DFT results

formula; symmetry; case; method; nearest-neighbor distance averaged over all atoms [Å]; distance between the top and bottom atomic planes of the slab [Å]; minimum distance between any two atoms [Å]
LaYGeSe; R3m; (11-20) surface, 6.3 Å film; DFT-r2SCAN; 2.906; 4.414; 2.836